[DFT-HSE06] amorphous Ga-Zn-O with Ga:Zn = 1:5, O vacancy holding one H (charge 0; as H on metal; the missing O was bonded to 4 Zn; nearest metals Zn at 2.0 Å, Zn at 2.0 Å, Zn at 2.1 Å, Zn at 2.3 Å and Zn at 3.5 Å) (remark: not checked against measurements; a learned potential made the glass; it may ionize in a larger cell): energy relative to the mean of the two neighbouring charge states (positive if this form is never stable) = 0.55 eV
[DFT-HSE06] amorphous In-Ga-Zn-O (In:Ga:Zn = 4:2:3), O vacancy holding one H (charge 0; as H on metal; the missing O was bonded to 3 In and 1 Zn; nearest metals In at 1.9 Å, In at 2.4 Å, Zn at 2.5 Å, In at 2.6 Å and Zn at 3.6 Å) (remark: not checked against measurements; a learned potential made the glass; it may ionize in a larger cell): energy relative to the mean of the two neighbouring charge states (positive if this form is never stable) = 1.14 eV
[DFT-HSE06] amorphous In-Zn-O with In:Zn = 1:2, interstitial H (charge 0; as H on metal; nearest metals Zn at 1.7 Å, Zn at 1.8 Å, In at 2.3 Å, In at 2.7 Å and Zn at 3.5 Å) (remark: not checked against measurements; a learned potential made the glass): energy relative to the mean of the two neighbouring charge states (positive if this form is never stable, counting only the hydride at -1) = 2.17 eV
[DFT-HSE06] amorphous In-Ga-Zn-O (In:Ga:Zn = 1:4:1), interstitial H (charge 0; as H on metal; nearest metals Zn at 2.0 Å, Ga at 2.1 Å, Ga at 2.6 Å, Ga at 2.9 Å and Ga at 3.2 Å) (remark: not checked against measurements; a learned potential made the glass): energy relative to the mean of the two neighbouring charge states (positive if this form is never stable, counting only the hydride at -1) = 2.25 eV
[DFT-HSE06] amorphous In-Ga-Zn-O (In:Ga:Zn = 3:1:1), O vacancy with one H 2.9 Å away (charge 0; as H on metal; the missing O was bonded to 2 In, 1 Ga and 1 Zn; the metals nearest to the vacant site are Ga at 1.6 Å, In at 2.2 Å, In at 2.3 Å, Zn at 2.4 Å and Ga at 3.2 Å) (remark: not checked against measurements; a learned potential made the glass; the structure isn't a minimum in HSE06; it may ionize in a larger cell): energy relative to the mean of the two neighbouring charge states (positive if this form is never stable) = 1.30 eV
[DFT-HSE06] amorphous In-Zn-O with In:Zn = 1:5, O vacancy with one H 2.7 Å away (charge 0; as H on metal; the missing O was bonded to 1 In and 2 Zn; the metals nearest to the vacant site are In at 1.7 Å, Zn at 2.2 Å, Zn at 2.5 Å, Zn at 2.6 Å and Zn at 3.1 Å) (remark: not checked against measurements; a learned potential made the glass): energy relative to the mean of the two neighbouring charge states (positive if this form is never stable) = 0.40 eV
[DFT-HSE06] a-InGaZnO₄, O vacancy holding one H (charge 0; as H on metal; the missing O was bonded to 3 In; nearest metals In at 2.0 Å, In at 2.2 Å, In at 2.3 Å, Zn at 3.1 Å and In at 3.1 Å) (remark: not checked against measurements; a learned potential made the glass; the structure isn't a minimum in HSE06; a separate and much higher structure than the next lower charge's; it may ionize in a larger cell): energy relative to the mean of the two neighbouring charge states (positive if this form is never stable) = 2.10 eV
[DFT-HSE06] amorphous Ga-Zn-O with Ga:Zn = 1:2, O vacancy holding one H (charge 0; as H on metal; the missing O was bonded to 3 Ga; nearest metals Ga at 1.7 Å, Ga at 1.9 Å, Ga at 2.3 Å, Zn at 3.4 Å and Zn at 3.7 Å) (remark: not checked against measurements; a learned potential made the glass; it may ionize in a larger cell): energy relative to the mean of the two neighbouring charge states (positive if this form is never stable) = 0.67 eV